- Tc2P3 (C2/m): r2SCAN states at the Fermi level 0.27 per eV per atom
- Pr2Mn3Cu9P7 (P-6): r2SCAN states at the Fermi level 0.090 per eV per atom
- CrPd₄PtP (P4/mmm): r2SCAN states at the Fermi level 0.43 per eV per atom
- La3Pd4Al2 (C2/m): r2SCAN states at the Fermi level 0.64 per eV per atom
- LaPd (Pnma): r2SCAN states at the Fermi level 0.64 per eV per atom
- Pd₃AuBi₂Sb₆ (R3̄): r2SCAN states at the Fermi level 0.33 per eV per atom
- BaPdCu₅P₂ (P4/mmm): r2SCAN states at the Fermi level 0.36 per eV per atom
- Rb₄Zn₇As₇ (Cmcm): r2SCAN+rVV10 states at the Fermi level 0.098 per eV per atom
- Ge₃Te₄ (C2/m): r2SCAN+rVV10 states at the Fermi level 0.35 per eV per atom
- CsCl-type CoBe: r2SCAN states at the Fermi level 0.85 per eV per atom
- CaPd₆In₆ (Immm): r2SCAN states at the Fermi level 0.59 per eV per atom
- SrLa₃Co₂Ti₂O₁₂ (C222): r2SCAN+U states at the Fermi level 0.25 per eV per atom
- Zr₄CoIr (I422): r2SCAN states at the Fermi level 0.93 per eV per atom
- ZnP (P1̄): r2SCAN states at the Fermi level 0.012 per eV per atom
- RhIr₂ (P4/mmm): r2SCAN states at the Fermi level 0.98 per eV per atom
- BaPt₂Zn₃ (Cmcm): r2SCAN states at the Fermi level 0.42 per eV per atom
- Pd2AgAu3In3 (P-62m): r2SCAN states at the Fermi level 0.27 per eV per atom
- NiRuGe (Cm): r2SCAN states at the Fermi level 0.65 per eV per atom
- Sc3AgGa3 (C2/m): r2SCAN states at the Fermi level 0.66 per eV per atom
- Lu₄Rh₇Ge₆ (Im3̄m): r2SCAN states at the Fermi level 0.44 per eV per atom
- PdAuBi₄ (P2₁/c): r2SCAN+rVV10 states at the Fermi level 0.52 per eV per atom
- SrAl₁₂ (I4/mmm): r2SCAN states at the Fermi level 0.41 per eV per atom
- AgTe₂ (Pa3̄): r2SCAN+rVV10 states at the Fermi level 0.59 per eV per atom
- Ti₆TaZn₅ (Immm): r2SCAN states at the Fermi level 0.73 per eV per atom